Calculations on L12 Cu3Al with PBEsol yield an atomic volume of 12.0 A^3/atom.